Simulation summary

monoclinic La2Y3Pd2 [C2/m] | r²SCAN | resistivity times mean free path along worst axis 27.4 ×10⁻¹⁶ Ω m² | spin polarisation of current -1 %
tetragonal Er2Pd2In [P4/mbm] | r²SCAN | resistivity times mean free path along worst axis 23.0 ×10⁻¹⁶ Ω m²
orthorhombic Co2Se [Cmcm] | r2SCAN+rVV10 | resistivity times mean free path along worst axis 45.7 ×10⁻¹⁶ Ω m² | spin polarisation of current 44 %
Ca8PdAu2 [C2/m] | r²SCAN | resistivity times mean free path along worst axis 38.2 ×10⁻¹⁶ Ω m²
ErCoGa [Pnma] | r²SCAN | resistivity times mean free path along worst axis 38.5 ×10⁻¹⁶ Ω m²
orthorhombic Sc8Ru2Sn [Imm2] | r²SCAN | resistivity times mean free path along worst axis 76.9 ×10⁻¹⁶ Ω m²
tetragonal NbVAl2 [P4/mmm] | r²SCAN | resistivity times mean free path along worst axis 32.6 ×10⁻¹⁶ Ω m²
tetragonal Sc3Zn2Al [P4/mmm] | r²SCAN | resistivity times mean free path along worst axis 18.7 ×10⁻¹⁶ Ω m²
orthorhombic Ta4IrC2 [Cmcm] | r²SCAN | resistivity times mean free path along worst axis 22.9 ×10⁻¹⁶ Ω m²
tetragonal Sc2TiPt9 [P4/mmm] | r²SCAN | resistivity times mean free path along worst axis 16.7 ×10⁻¹⁶ Ω m²
tetragonal Ba2InAl4Ge3 [P-4m2] | r²SCAN | resistivity times mean free path along worst axis 143 ×10⁻¹⁶ Ω m²
Zr3AgGa3 [C2/m] | r²SCAN | resistivity times mean free path along worst axis 32.6 ×10⁻¹⁶ Ω m²